BiIn2RuO8 (space group Cmmm)
functional: r2SCAN
average on-site force constant of Bi: 357 N/m
average on-site force constant of In: 247 N/m
average on-site force constant of Ru: 565 N/m
average on-site force constant of O: 194 N/m